First-principles data

## Ag7Cu2 (R-3)
r²SCAN results
remark: doubtful
density of states within about 0.4 eV of the Fermi level: 0.234 states/eV per atom

## Au2BaCaMg (No. 119), neutral missing Ba atom, supercell size: 25 atoms
GGA-PBEsol results
density of states within about 0.4 eV of the Fermi level: 0.592 states/eV per atom

## ordered Ta1.5Nb0.5VC3 (No. 99)
HSEsol results
density of states within about 0.4 eV of the Fermi level: 0.341 states/eV per atom

## 211 MAX phase AlCTi2
r²SCAN results
density of states within about 0.4 eV of the Fermi level: 0.368 states/eV per atom

## epsilon1-Cu3Ge (Pmmn)
r2SCAN-L results
density of states within about 0.4 eV of the Fermi level: 0.263 states/eV per atom

## Co5PdPt2 (No. 139)
GGA-PBEsol results
density of states within about 0.4 eV of the Fermi level: 1.159 states/eV per atom
spin polarisation near the Fermi level: -59.69 %
largest spin moment on one atom: 1.843 μB

## FeCo3 (P-3m1), Ru substituting for Fe, 12.5% Ru
LDA results
density of states within about 0.4 eV of the Fermi level: 1.368 states/eV per atom
spin polarisation near the Fermi level: -4.93 %
net spin moment of the cell: 30.71 μB
largest spin moment on one atom: 1.498 μB

## Mg2Ir5B2As (P4/mbm), Ga substituting for B, 1 in 12
optB88-vdW results
density of states within about 0.4 eV of the Fermi level: 0.315 states/eV per atom

## VSn3S4Te4 (P3m1)
HSE06+D3(BJ) results
density of states within about 0.4 eV of the Fermi level: 0.223 states/eV per atom
spin polarisation near the Fermi level: 18.50 %
largest spin moment on one atom: 1.925 μB

## Li3Tl (Fm-3m), neutral O interstitial, 32-atom cell
TASK results
density of states within about 0.4 eV of the Fermi level: 0.319 states/eV per atom

## Hf4MoPd (P4/mmm), Y substituting for Hf (next to 9 Hf, 1 Mo and 4 Pd), 1 in 16
r²SCAN results
density of states within about 0.4 eV of the Fermi level: 1.157 states/eV per atom

## A15 Nb3Sn (No. 223), Co incorporated on the Nb sublattice, sublattice concentration 1/24
LDA results
density of states within about 0.4 eV of the Fermi level: 1.053 states/eV per atom